Calculated properties

- germanium disulfide [P42/nmc, #137], nanosheet, thickness 1 layer: PBE+D3(BJ) electron affinity 4.12 eV
- PAsO4 [Pnma, #62], nanosheet, 3 ML: HSE06@PBE electron affinity 4.17 eV
- ordered InBr0.5I0.5 [Amm2, #38], (010) surface, slab thickness = 4.6 Å: DFT-LDA electron affinity 3.65 eV
- ilmenite-type zinc metastannate, (0001) surface, slab thickness = 14.3 Å: DFT (PBEsol) electron affinity 5.48 eV
- alpha-germanium telluride, (11-20) surface, slab thickness = 12.5 Å: HSE06@PBE electron affinity 3.91 eV [expt.: GeTe (R3m): electron affinity 4.2 eV (2e+20 carriers per cm³, from Al-Al2O3-GeTe junction, tunnelling)]
- chalcopyrite LiInTe2 [I-42d], (110) surface, 6.9 Å film: rev-vdW-DF2 electron affinity 4.06 eV
- TiGe2O6 [C2, #5], (001) surface, slab thickness = 11.6 Å: LAK electron affinity 4.56 eV
- O1-nickel dioxide [P-3m1, #164], nanosheet, 3 ML: vdW-DF electron affinity 7.43 eV